Computed values

Formula & Symmetry & Case & experiment & Method & Remark & Result \\
\hline
Br$_3$InSn & No. 161 & (11-20) slab, d$_{slab}$ = 4.0 Å & - & DFT-r2SCAN & - & E$_{vac}$ − E$_{VBM}$ 5.9 eV \\
PPd$_8$Si$_2$ & No. 2 & C$_\text{i}^{0}$, 33-atom simulation cell & - & r2SCAN-L & - & density of states N(E) averaged over approximately E$_F$ ± 0.4 eV 0.321 states/eV per atom \\
ordered Hf$_{0.5}$Zr$_{0.5}$Ge & No. 26 & (010) slab, d$_{slab}$ = 16.0 Å & - & v2-sregTM & - & E$_{vac}$ − E$_F$ 3.9 eV \\
As$_3$Au$_5$Ba$_2$ & No. 21 & - & - & HSE03 & - & density of states N(E) averaged over approximately E$_F$ ± 0.4 eV 0.277 states/eV per atom \\
GdKTe$_4$ & No. 125 & (100) slab, d$_{slab}$ = 10.1 Å & - & DFT-r2SCAN & - & largest on-site spin moment 7.106 Bohr magnetons \\
NiSn$_3$Sr & No. 107 & - & - & DFT-r2SCAN & - & density of states N(E) averaged over approximately E$_F$ ± 0.4 eV 0.334 states/eV per atom \\
In3Al5N6P2 & P3m1 & Ge substituting for Al (site 2 of 5), 1 in 15 & - & DFT-PBEsol & - & density of states N(E) averaged over approximately E$_F$ ± 0.4 eV 0.100 states/eV per atom \\
ordered MoGe$_{0.75}$Si$_{1.25}$ & No. 99 & Mo$_\text{Ge}^{0}$ (site 3 of 3), 48-atom supercell, referenced to the pure elements & - & r2SCAN+D3(BJ)-ATM & - & ΔE$_f$ 2.7 eV \\
BrCsGeI$_2$ & No. 1 & - & - & DFT-PBEsol & - & calculated maximum bandgap in the neighbourhood of the Fermi energy 0.474 eV; calculated highest occupied to lowest unoccupied eigenvalue gap 0.474 eV \\
AsGa & - & In$_\text{Ga}$, 1 out of 27 & undoped AsGa (cubic, F-43m): band gap = 1.4 eV (298 K) & DFT-PBEsol & - & calculated maximum bandgap in the neighbourhood of the Fermi energy 0.358 eV; calculated highest occupied to lowest unoccupied eigenvalue gap 0.358 eV \\
CoGeMn$_2$ & No. 216 & Al$_\text{Ge}$, 1 out of 8 & - & DFT-r2SCAN & doubtful: the run may have ended in a false, metastable or unconverged electronic or spin state & density of states N(E) averaged over approximately E$_F$ ± 0.4 eV 0.509 states/eV per atom; spin polarization ratio near the Fermi energy -28.17 % \\
ordered BaCu$_2$Sn$_{0.5}$Ge$_{1.5}$ & No. 21 & Bi$_\text{Ge}$ (4-fold site), 1 out of 9 & - & v2-sregTM & - & density of states N(E) averaged over approximately E$_F$ ± 0.4 eV 0.512 states/eV per atom \\